triclinic Al1 As7 In6 [P1, #1] by HSEsol -> calculated widest band gap in the vicinity of the Fermi level 0.585 eV, calculated HOMO-LUMO gap 0.585 eV